First-principles data

With r2SCAN+rVV10, we obtain for an unsupported 8-cation-layer Hf₀.₅Zr₀.₅O₂ (210) slab cleaved from the antipolar Pbca phase (3 H₂O adsorbed on each side of the slab per 73 Å² cell, Hf and Zr on alternating planes, indexed to a 10.0 × 5.2 × 5.1 Å bulk cell) (remark: not checked against measurements; sensitive to the arrangement of H) an effective coordination number in cation layer 7 (counted from the face with the higher vacuum level) of 6.8 and an effective coordination number in cation layer 8 (counted from the face with the higher vacuum level) of 5.9.